First-principles data

Q: What does DFT-HSE06 give for Ag on the Hf site (Ag_Hf) in HfZrO4 (space group Pc) (polar orthorhombic phase, Hf and Zr in alternate (001) planes, charge -2, spin 1/2, about C1 symmetry, nucleus: Zr with 7 O at 2.05 to 2.24 Å, 3.44 Å from the atom with the most spin) (remark: not checked against measurements)?
A: The ⁹¹Zr quadrupole coupling constant C_Q is -19.1 MHz and the electric field gradient asymmetry parameter is 0.29.

Q: What does r2SCAN on HSE06 geometries give for Hf on the Zr site complexed with C on the O site (Hf_Zr–C_O) in m-ZrO2 (charge +3, spin 1/2, on the O site with 3 Zr at a mean 2.09 Å, about C1 symmetry, nucleus: Zr with 7 O at 2.09 to 2.23 Å, 2.92 Å from the atom with the most spin)?
A: The ⁹¹Zr quadrupole coupling constant C_Q is 25.9 MHz and the ∫(ρ↑ − ρ↓) dV over the atom's Voronoi cell is 0.010 electrons.